Calculated properties

Zn₃AgKO₄ (space group Cm) was studied in r2SCAN+D4 (remark: doubtful: it includes the strain energy of another functional's geometry), where its formation energy from the elements equals -1.33 eV per atom.